Calculated properties

## wurtzite GaN co-doped with Mg (16.7% of cation sites) and Ge (16.7% of cation sites), fully relaxed, single Ga32Mg8Ge8N48 SQS
DFT (LDA) results
remark: not checked against measurements
c-axis longitudinal speed of sound under open-circuit conditions: 7.98 km s⁻¹

## dissociative attachment of a free electron to PtOCl (gas phase, products PtCl⁻ and O)
r²SCAN-D4//ωB97X-D3(BJ) results
remark: not checked against measurements; a ground state's spin is unsure
minimum energy thermochemically required for the reaction at 0 K: 2.37 eV

## dissociative attachment of a free electron to HfBr3 (gas phase, products HfBr2⁻ and Br)
B2GP-PLYP-D3(BJ)//ωB97X-D3(BJ) results
remark: not checked against measurements
minimum energy thermochemically required for the reaction at 0 K: 3.13 eV

## reaction Mo(PhEt)2* + O* → Mo(cyclo[C(CHCH3)CHCHCHCHCH])(PhEt)* + OH* on Mo(110) precovered with 9.1 O per nm², 1.75 nm² cell, PhEt: ethylbenzene
harmonic transition-state theory on optB88-vdW//rev-vdW-DF2 results
remark: the same calculation in rev-vdW-DF2 missed its lab check on clean surfaces' barriers; includes a transfer of charge that depends on the cell, and is probably overstated; may be too fast, as any rise to the separated fragments isn't counted
log10 of the forward rate coefficient in s⁻¹ per surface site at 200 °C, for unit coverages of the reactants: -11.4
log10 of the forward rate coefficient in s⁻¹ per surface site at 300 °C, for unit coverages of the reactants: -7.3
log10 of the forward rate coefficient in s⁻¹ per surface site at 400 °C, for unit coverages of the reactants: -4.4

## β-Ga2O3 (space group C2/m, monoclinic), chromium substitutional on gallium, charge +2, spin 1/2, on the Ga site with 4 O at a mean 1.84 Å, about Cs symmetry, nucleus: Ga with 6 O at 1.91 to 2.13 Å, 3.44 Å from the atom with the most spin, mean of 2 alike
r²SCAN on HSE06 geometries results
nuclear quadrupole coupling constant (NQCC) of gallium-69: 18.0 MHz
Voronoi spin population of the atom: 0.005 electrons

## orthorhombic Hf0.5Zr0.5O2 between W(001) electrodes, Hf atom (bonded to 4 O at 2.08 to 2.24 Å and 1 W at 2.80 Å; 2.5 Å into the orthorhombic Hf0.5Zr0.5O2 from the electrode's outer plane that the polarization points towards) in a stack
r²SCAN ΔSCF results
remark: atoms' shifts narrowly missed their lab check; one small model of the interface; a final state screened by an electron from the metal, up to 1 eV under the poorly screened one; the oxide's binding energies are probably too high
Hf 4f binding energy relative to gas-phase HfF4 (solid referenced to the Fermi level, gas to the vacuum level): -9.47 eV

## zinc-blende BP (space group F-43m, cubic), nitrogen interstitial, 1×10²⁰ cm⁻³ of defects in the +1 charge state, neglecting phonon-carrier scattering
PBEsol (partly with r²SCAN force constants) + T-matrix and Boltzmann transport results
remark: the same calculation in r2SCAN missed its lab check on dopants that give free carriers; from a small supercell, whose images affect the defect strongly
decrease in the lattice contribution to the thermal conductivity at 300 K: 65 %
1/κ_defective − 1/κ_pristine at 300 K: 3.7 m K/kW

## β-Si3N4(0001) with 6.0 NH2/nm² and 6.0 NH/nm², band of the antisymmetric N-H stretch of NH2 bonded to Si (one mode per cell) at the reacting site before the step N-MoF5* + NH3 → N-MoF4(NH2)* + HF (earlier: MoF6 binds at N-H and loses F as HF; one surface proton had also moved), cell area 1.5 nm²
rev-vdW-DF2 results
remark: such values missed their lab check in r2SCAN+rVV10
harmonic frequency ω: 3485 cm^-1

## amorphous MoO3 with 4.1 OH per nm² (a model of molybdenum's native oxide) versus amorphous SiO2 with 4.1 OH per nm², initial uptake of MoCl5 after the inhibitor butanethiol (100 Pa; a layer with a one-molecule gap in each cell wherever it stays), precursor at 10 Pa
transition-state theory on rev-vdW-DF2//r²SCAN+rVV10 (no better than guessing on published processes) results
remark: this method missed its lab check on sticking probabilities; first steps on ideal surfaces, not a film's selectivity; one patch of a glass that a learned potential made; the slab has a lower form; this approach missed its lab check on selectivity; uptake on SiO2 may be too low; uptake on oxidised Mo is rough
decimal log of the ratio of uptake rates on oxidized Mo and on SiO2 at 400 °C: 0.3

## amorphous Ta2O5 with 4.7 OH/nm², bis(cyclopentadienyl)dimethylhafnium adsorbed, 1.27 nm² supercell
optB88-vdW//r²SCAN+rVV10 results
remark: not checked against measurements; one patch of a glass that a learned potential made; the slab has a lower form
molecular ΔE_ads (negative for binding): -1.49 eV

## cation-deficient wurtzite Al0.75Sc0.25N with 2.08% of cation sites vacant to compensate Si on 6.25% of cation sites, (0001) film, εxx = εyy = +3%, single SQS cell (Al32Sc12Si3N48)
r²SCAN+rVV10 results
remark: this method missed its lab check
basal-plane high-frequency permittivity ε∞,11, 3 ∥ c: 4.87
ε∞ parallel to c: 5.11

## tetragonal (P42/nmc) Hf0.5Zr0.5O2 with Al on 6.25% of the cation sites and compensating vacancies on 1.56% of the O sites, clamped to the polar phase's (111) plane at +2% biaxial strain, in its own lowest orientation, one quasi-random Hf15Zr15Al2O63 cell
r²SCAN+rVV10 results
remark: the tetragonal cell is distorted, and is tetragonal only on average
mean net Bader charge of Al: 2.59 e
mean net Bader charge of Hf: 2.72 e
mean net Bader charge of Zr: 2.70 e
mean net Bader charge of O: -1.37 e

## B2 RuAl (space group Pm-3m, cubic), titanium substitutional on aluminum
DFT-r2SCAN results
remark: not checked against measurements
isotropic elastic dipole (positive for lattice expansion): 3.2 eV

## amorphous TiO2 with 4.1 OH/nm², MoCl5 adsorbed on a full inhibitor layer of acetylacetone (enol) (bound by Hacac + OH* → C5H7O2* + H2O; 2.0 per nm²), less one molecule per cell,, 1.46 nm² supercell
transition-state theory on HSE06-D3(BJ)//r²SCAN+rVV10 results
remark: not checked against measurements; one patch of a glass that a learned potential made; with estimated vibrations
Arrhenius activation energy for molecular desorption (400 °C): 1.32 eV
log10[k_des,mol (s⁻¹)] at 250 °C: 4.5
log10[k_des,mol (s⁻¹)] at 400 °C: 7.3
log10[k_des,mol (s⁻¹)] at 550 °C: 9.1

## acid hydrolysis of the Si–O bond in the SiO2 cluster model Si(OH)2F-OSiH3 by aqueous H3O⁺, with 3 extra explicit water molecules and 1 M etchant, via an associative route
ωB97M-V/C-PCM//B3LYP-D4 results
remark: this method missed its lab check; in ωB97M-V/SMD it lies below a neighboring minimum, so is no barrier from that side; probably too high, as the hydronium must stay beside the bond
relative Gibbs energy of TS1 (Si-O formation, 25 °C, separated reactants taken as zero): 68.0 kJ/mol

## transition state in the aqueous cleavage of the Si-O bond of Si(CH3)-O at a corner of the cage Si4O6, whose other corners bear H (a cluster model of a low-k organosilicate) by water (helped by H3PO4), 3 further explicit waters, etchant at 1 mol/L, direct path with no adduct; at this point: Si-O forms, Si-O breaks and 4 H transfers
B3LYP-D4/C-PCM results
silicon–oxygen separation along the bond to the leaving group: 2.052 Å
absolute value of the imaginary frequency: 413 cm^-1
forming Si–O bond distance: 1.880 Å
∠(incoming group···central atom–leaving group): 179 degrees

## hydroxylated monoclinic-phase HfO2 (-111), OH site density 2.3 per nm² terminal plus 2.3 per nm² bridging, reaction (O)2HfCl2* + H2O → (O)2HfCl(OH)* + HCl (co-reactant's ligand exchange; following O-H* + HfCl4 → O-HfCl3* + HCl and then O-H* + O-HfCl3* → (O)2HfCl2* + HCl; the grafted Hf is bonded to two O of the surface), 1.31 nm² surface cell
RPBE//r²SCAN+rVV10 results
remark: not checked against measurements; the reference surface relaxed to a lower form
precursor-state adsorption energy before reaction (negative = bound): -0.86 eV
reaction energy with both reactants and products at infinite separation: 0.43 eV
E(separated products, best site found) − E(separated reactants): 0.15 eV
energy of the adsorbed products relative to the separated reactants, before desorption: 0.39 eV
energy cost of desorbing the gaseous product from the surface: 0.04 eV

## Cu, defect pair of aluminum on a lattice site and the vacancy, at the global minimum of its migration energy profile
DFT-r2SCAN results
remark: a rival form or path lies close; the same calculation in PBEsol missed its lab check
P_min, lowest principal value of the elastic dipole tensor Pij (P > 0 for expansion): -1.9 eV
intermediate eigenvalue of the elastic dipole tensor (positive for lattice expansion): -1.7 eV
maximum eigenvalue of the elastic dipole tensor Pij (positive = expansive): -1.1 eV

## a-InGaZnO4 model prepared by cooling at 270 K/ps, O atom (of a hydroxyl; neighbours In at 2.12 Å (which has 5 O), Zn at 2.17 Å (5 O), In at 2.37 Å (6 O); H at 0.973 Å; 0.97 Å from the defect) at interstitial H (charge +1; as a hydroxyl; nearest metals Ga at 2.6 Å, Zn at 2.7 Å, In at 2.7 Å, In at 3.0 Å and In at 3.0 Å)
DFT-r2SCAN results
remark: not checked against measurements; a learned potential made the glass; includes a lasting rearrangement of the glass; without the cell's charged background, about 0.2 eV higher per unit of positive charge; with the core hole its sign may differ
initial-state O 1s core-level binding energy shift relative to the O average in the defect-free film: 1.04 eV
change in the atom's initial-state O 1s binding energy on introducing the defect: 0.67 eV

## unimolecular decomposition of the isolated, weakly bound GaCl2(PH3)⁻ complex to GaCl2⁻ and PH3
ωB97M-V//ωB97X-D3(BJ) results
remark: not checked against measurements
energy of dissociation at 0 K: 0.13 eV

## Ir(C2H5)Cl2* + H* → IrCl2* + C2H6* step on the (111) surface of Ir
harmonic transition-state theory on rev-vdW-DF2 results
remark: this method missed its lab check on barriers
log10 of the forward rate coefficient in s⁻¹ per surface site at 200 °C, for unit coverages of the reactants: 5.6
log10 of the forward rate coefficient in s⁻¹ per surface site at 300 °C, for unit coverages of the reactants: 6.9
log10 of the forward rate coefficient in s⁻¹ per surface site at 400 °C, for unit coverages of the reactants: 7.8

## ZrSiO4 (space group I41/amd, tetragonal), erbium substitutional on zirconium
DFT-r2SCAN results
number of unpaired electrons outside 4f shells in charge state 0: 1
number of unpaired electrons outside 4f shells in charge state -1: 0.0

## amorphous In-Ga-Zn oxide (In:Ga:Zn = 3:1:1), 14 Zn atoms, defect-free, quenched sample 2
r²SCAN with semicore states results
remark: such values missed their lab check; a learned potential made the glass
site-averaged absolute value of C_Q for ⁶⁷Zn (all Zn sites): 20.9 MHz
average absolute ⁶⁷Zn NQCC (C_Q) across the 9 sites bonded to 4 O atoms: 20.9 MHz
average absolute ⁶⁷Zn NQCC (C_Q) across the 5 sites bonded to 5 O atoms: 21.0 MHz

## vacuum-separated Hf0.5Zr0.5O2 (111) slab containing 3 cation layers and constructed from the monoclinic structure (space group P21/c), alternating Hf/Zr layers, 4 substitution(s) of 2 F for one O per 49 Å² cell on each side
HSE06 on r²SCAN+rVV10 geometries results
remark: not checked against measurements; the k-mesh can miss a band edge
energy from the valence band maximum to the vacuum level (average of both surfaces): 10.95 eV
electron affinity averaged over both surfaces: 5.08 eV
theoretical band gap (counting any surface states): 5.87 eV